| compound | symmetry | case | method | remark | result |
|---|---|---|---|---|---|
| monoclinic HfO2 | P21/c | interstitial F next to interstitial H, charge -1, spin 1/2, about C1 symmetry | DD-PBE0 on HSE06 geometries | this charge is never the stable one | net spin on all the F atoms 0.00 electrons; net spin on all the H atoms 0.01 electrons; net spin on all the Hf atoms 0.65 electrons; net spin on all the O atoms 0.34 electrons |
| hexagonal La2O3 | P-3m1, trigonal | F_O defect, net charge 0, electron spin 1/2, O lattice position surrounded by 6 La atoms at distances averaging 2.73 Å, symmetry close to C_3v | PBEsol on HSE06 geometries | this charge is never the stable one; the defect's images may have set the spin's place | net spin on all the F atoms 0.02 electrons; net spin on all the La atoms 0.55 electrons; net spin on all the O atoms 0.43 electrons |